C4 Cr2 Hf1 Ta1 (P2/m) was studied in r2SCAN+rVV10 (remark: not the ground state), where its volume per atom equals 10.4 Å^3/atom.

Ca2MgAg4Ga3 (P-4m2) was studied in BLYP, where its mean density of states in a window of roughly ±0.2 eV centred on E$_{F}$ equals 0.493 states/eV per atom.

C$_{7}$H$_{9}$N (C2/c) (external pressure of 6 GPa) was studied in rVV10, where its lowest ω$_{opt}$(Γ) (< 0 if imaginary) equals 56.57 cm-1.

Within PBE0, As4 Ga1 In4 P1 (Imm2) is found to have a calculated energy gap of 1.11 eV.